When Y substituting for In in tetragonal ordered In0.5Al0.5P [P-4m2] (using elemental reference phases for the atomic chemical potentials) is calculated with r²SCAN with HSE06 band edges (remark: not checked against measurements), the formation energy (E_F = E_g/2) is -1.12 eV and the preferred defect charge q with the electron chemical potential at mid-gap is 0.00 e.